Sc₂MnPtC [#123] / DFT-r2SCAN / volume 15.4 Å³/atom